α-quartz GeO₂, (0001) face, slab thickness = 7.6 Å; PBE+D3(BJ) (remark: doubtful: it includes the strain energy of another functional's geometry); specific surface energy: 1.0 J/m^2
WMo2 in P-3m1, (10-10) surface, 7.7 Å film; DFT-LDA (remark: doubtful: it includes the strain energy of another functional's geometry); specific surface energy: 3.7 J/m^2
NiCu2 in Fm-3m, (111) surface, 9.5 Å film; SevenNet-l3i5 (machine-learned potential); specific surface energy: 1.1 J/m^2
tetragonal CsO2 in I4/mmm, (100) surface, 11.2 Å film; SevenNet-0 (machine-learned potential); specific surface energy: 0.2 J/m^2